CCSD(T)//ωB97X-D3(BJ) gives the reaction NHBr₂(g) + e⁻ → NBr₂⁻(g, weakly bound fragment complex) + H(g) (remark: not checked against measurements) a reaction threshold energy from thermochemistry at 0 K of 1.20 eV.
PBE0-D3(BJ)//ωB97X-D3(BJ) predicts that the gas-phase dissociative ionization e⁻ + SnCl4(NMe3) → SnCl4⁺ + NMe3 + 2 e⁻ (remark: not checked against measurements) has a reaction threshold energy from thermochemistry at 0 K of 11.85 eV.
PBE0-D3(BJ)//ωB97X-D3(BJ) gives the gas-phase dissociative ionization e⁻ + BH2(NEtMe) → BH(NEtMe) + H⁺ + 2 e⁻ (remark: not checked against measurements) a reaction threshold energy from thermochemistry at 0 K of 17.97 eV.
PBE0-D3(BJ)//ωB97X-D3(BJ) predicts that the gas-phase dissociative electron attachment e⁻ + Me2C=CH2 → CH3C(CH)CH3⁻ + H (parent molecule: isobutene) (remark: not checked against measurements) has a reaction threshold energy from thermochemistry at 0 K of 4.06 eV.
B2GP-PLYP-D3(BJ)//ωB97X-D3(BJ) predicts that Pd–O bond scission on electron attachment to gas-phase PdO giving Pd⁻ and neutral O (remark: not checked against measurements) has a reaction threshold energy from thermochemistry at 0 K of 1.60 eV.
B2GP-PLYP-D3(BJ)//ωB97X-D3(BJ) predicts that electron-impact cracking of ZrCl(NH₂)₃ gas to Zr(NH₂)₃⁺ + Cl + 2e⁻ (remark: not checked against measurements) has a reaction threshold energy from thermochemistry at 0 K of 11.01 eV.
B2GP-PLYP-D3(BJ)//ωB97X-D3(BJ) gives the gas-phase dissociative electron attachment e⁻ + MoMe(CO) → MoMe⁻ + CO (remark: not checked against measurements; spin-contaminated) a reaction threshold energy from thermochemistry at 0 K of 0.53 eV.
B2GP-PLYP-D3(BJ)//ωB97X-D3(BJ) gives the gas-phase dissociative ionization e⁻ + Ru(allyl)2(CO)2 → Ru(allyl)2(CO)⁺ + CO + 2 e⁻ (remark: not checked against measurements) a reaction threshold energy from thermochemistry at 0 K of 8.74 eV.